Computed values

orthorhombic BaNi2Zn [Pmma, no. 51] by r2SCAN meta-GGA => reflectance (450 nm) 52 %, reflectance (550 nm) 52 %, reflectance (633 nm) 54 %, reflectance (650 nm) 54 %
cubic Mg4Rh7Sb6 [Im-3m, no. 229] by r2SCAN meta-GGA => mean Bader charge (Mg) 1.63 e, mean Bader charge (Rh) -0.84 e, mean Bader charge (Sb) -0.10 e
orthorhombic Nb2Ru5Si [Pbam, no. 55] by r2SCAN meta-GGA => reflectance (450 nm) 61 %, reflectance (550 nm) 57 %, reflectance (633 nm) 54 %, reflectance (650 nm) 54 %
Ti2RuIr [P4/mmm], 99Ru Mössbauer spectrum by r2SCAN meta-GGA => isomer shift against Ru metal (Ru) -0.04 mm/s, quadrupole coupling (Ru) 0.15 mm/s, field gradient Vzz (Ru) 1.90 ×10²¹ V/m², field gradient's asymmetry (Ru) 0.00
orthorhombic MgPd2Si [Cmcm, no. 63] by r2SCAN meta-GGA => elastic constant (C44) 62.7 GPa, elastic constant (C55) 67.6 GPa, elastic constant (C66) 63.6 GPa
orthorhombic Th2NiB10 [Pbam, no. 55] by r2SCAN meta-GGA => elastic constant (C11) 404 GPa, elastic constant (C12) 146 GPa, elastic constant (C13) 74.7 GPa, elastic constant (C22) 417 GPa, elastic constant (C23) 68.4 GPa, elastic constant (C33) 525 GPa
rhombohedral Na3Li3CoCl8 [R-3m, no. 166] by r²SCAN+U => nearest neighbours (Co–Cl) 2.48 Å, nearest neighbours (Li–Cl) 2.59 Å, nearest neighbours (Na–Cl) 2.75 Å
rhombohedral Na3Y3TcO8 [R-3m, no. 166] by HSE06 hybrid DFT => calculated band gap 3.5 eV
tetragonal TiTa8 [I4/mmm, no. 139] by r2SCAN meta-GGA => net magnetic moment 0.0 μB/atom
orthorhombic ZrIrAs [Imm2, no. 44] by r2SCAN meta-GGA => reflectance (450 nm) 49 %, reflectance (550 nm) 45 %, reflectance (633 nm) 48 %, reflectance (650 nm) 49 %
orthorhombic CrAl2 [Pnma, no. 62] by r2SCAN meta-GGA => permittivity at 633 nm (ε1) -3.3, permittivity at 633 nm (ε2) 23
tetragonal NiOTe [P4/nmm, no. 129] by r2SCAN meta-GGA => net magnetic moment 0.0 μB/atom